First-principles data

According to r2SCAN meta-GGA, the niobium rhodium phosphide NbRhP (space group Pnma, orthorhombic) (r2SCAN-optimized geometry with lattice parameters b < a < c) has a Sharvin conductance per unit area through the (001) plane of 0.433 ×10¹⁵ S/m², a Sharvin conductance per unit area through the (100) plane of 0.445 ×10¹⁵ S/m², a Sharvin conductance per unit area through the (010) plane of 0.515 ×10¹⁵ S/m², a Sharvin conductance per unit area through the (110) plane of 0.493 ×10¹⁵ S/m², a Sharvin conductance per unit area through the (101) plane of 0.436 ×10¹⁵ S/m² and a Sharvin conductance per unit area through the (011) plane of 0.498 ×10¹⁵ S/m².
At the a collision-limit estimate on ωB97M-V//PBE0-D3(BJ) level, the gas-phase reaction GeMe(OH)3 → Ge(OH)3 + Me (remark: not checked against measurements) shows an upper-bound log10 k(p→∞) at 200 °C, with k in s⁻¹ of -19.0, an upper-bound log10 k(p→∞) at 300 °C, with k in s⁻¹ of -12.4 and an upper-bound log10 k(p→∞) at 400 °C, with k in s⁻¹ of -7.8.
At the r2SCAN-D4//PBE0-D3(BJ) level, the gas-phase reaction MgCp(NH2) → MgCp + NH2 (remark: not checked against measurements) shows a ΔH_diss(298 K) of the bond of 327.1 kJ/mol.
At the r2SCAN+rVV10 level, a C atom (bonded to 3 F, and to Ir of the surface) of intact adsorbed CF3 on bare Ir(111) (coverage 0.98 per nm²) shows a bonded C–F distance of 1.36 Å, a d(C–Ir_surf) of 2.06 Å and a vertical offset Δz from the highest non-H atom of the pre-adsorption surface of 2.2 Å.